Computed values

Compound  Space group  Theory  Average of the 12 shortest interatomic distances from the Sc site [angstrom]
ScCu5Au4  C2/m  DFT (r2SCAN)  2.773